With rev-vdW-DF2, we obtain for the (100) face of monoclinic Ba2Cu4Zn5 (space group C2/m) (t_film = 15.3 Å) a work function of 2.6 eV. Calculations on the (001) face of tetragonal Co2Pt (space group I41/amd) (t_film = 16.4 Å) with N12 yield a work function of 4.8 eV. With r2SCAN+SOC, we obtain for the (010) face of monoclinic Y6Sb5Se (space group C2/m) (t_film = 12.8 Å) a work function of 3.9 eV. Calculations on an Ir substitutional on vanadium (Ir_V) in a sheet of PdV2Te6 (1-in-6 replacement) with DFT-r2SCAN (remark: doubtful) yield a work function of 5.0 eV. With HISS, we obtain for the (0001) surface of Co2Sn3 (space group P63/mmc) (12.6 Å film) a work function of 4.4 eV. With TM, we obtain for the (010) face of orthorhombic ReFeP (space group Pnma) (t_film = 3.7 Å) a work function of 3.9 eV. With DFT-HSE06, we obtain for the (110) face of orthorhombic V3GaC (space group Cmcm) (t_film = 11.3 Å) a work function of 3.6 eV. With DFT-r2SCAN, we obtain for a Sb substitutional on Te (SbTe) (next to 3 Ga) in a sheet of In2Ga4Te3S3 (1-in-9 replacement) (remark: doubtful) a work function of 5.7 eV. With vdW-DF3-opt1, we obtain for a thin film exposing the (0001) face of V4Mo (~9 Å thick ({111} of the parent cubic lattice), outermost V replaced by Ta) a work function of 3.6 eV. Calculations on the (010) face of orthorhombic Sc3As2S (space group Immm) (t_film = 5.3 Å) with DFT-PBEsol (remark: doubtful) yield a work function of 3.7 eV. With TM, we obtain for a thin film exposing the (001) face of Co2Ag2Cu (thickness t ≈ 11 Å (ordered-cell indices)) a work function of 4.4 eV. With DFT-PBEsol, we obtain for a (10-10) film of Sc6Zr2Ag (about 15 Å thick (on the ordered crystal's own axes), with Hf for the outermost Sc) a work function of 3.9 eV. With DFT-r2SCAN, we obtain for a thin film exposing the (0001) face of CaY3 (~11 Å thick ({0001} of the parent hexagonal lattice), outermost Ca replaced by La) a work function of 3.4 eV. With DFT-HSE06, we obtain for the (110) surface of Sc3AuIn2 (space group P4/mmm) (9.4 Å film) a work function of 3.9 eV. Calculations on a thin film exposing the (100) face of Zr2Sn (approximately 8 Å thick, with Pb on the outermost Sn sites) with DFT-r2SCAN yield a work function of 3.9 eV. With DFT-r2SCAN, we obtain for the (010) face of orthorhombic Ta2Nb3Ru (space group Cmmm) (t_film = 6.8 Å) a work function of 4.5 eV.